TaN in P-62m, Ag substituting for Ta (3-fold site), 1 in 18 / r²SCAN / D(E) averaged from about 0.4 eV below to about 0.4 eV above E_F: 0.194 states/eV per atom
YInSe3 in P3m1, sheet, 1 layer / r2SCAN+D3(BJ) / energy of cleavage: 0.39 J m-2
Ni2CuS6 in C2/m, no. 12 / HSE06+D3(BJ) / calculated bandgap: 0.00 eV
Hg3Zn2Te5 in Cm, Ga substituting for Zn, 1 in 6 / PET-OMat-S (machine-learned potential) / energy of substitution: 0.39 eV
YZr2Zn9 in C2/m, Ta substituting for Zr, 1 in 6 / GGA-PBEsol / energy of substitution: 0.88 eV
CaZrO3 in R3c, no. 161 / WC / harmonic mean of the directional hole effective masses: 2.146 mₑ
Ba4SrSn3O12 in Im-3m, no. 229 / r²SCAN / lattice parameter along the a axis: 8.545 angstrom
Ga2PSb in C2/m, (010) surface, 7.3 Å film / OFR2 (remark: doubtful: it includes the strain energy of another functional's geometry) / surface formation energy: 0.59 J m-2